Simulation summary

the study of doping limits (r²SCAN+rVV10, against HSE06's band edges) predicts that Ga4SnSb2Se (space group I-42m) has an n-type Fermi-level pinning position below the conduction band edge of 0.45 eV and a p-type doping limit above the VBM of 0.16 eV.
the study of a defect (r²SCAN, along one configuration coordinate) predicts that silicon-site boron in pyrochlore-type Sc2Si2O7 has a Huang–Rhys parameter S of the defect center of 15.7 and a RT width of the acceptor PL band of 0.728 eV.
r2SCAN meta-GGA gives Hf3Pd2PtGa3 (space group No. 174) a magnetic moment of 0.00 Bohr magnetons per atom.
r²SCAN+rVV10 gives InAlTe3 (space group Cc) a crystal density of 5.13 g/cm^3, an energy relative to the most stable decomposition products of -1 meV atom⁻¹ and a crystal binding energy relative to isolated atoms of 3.25 eV atom⁻¹.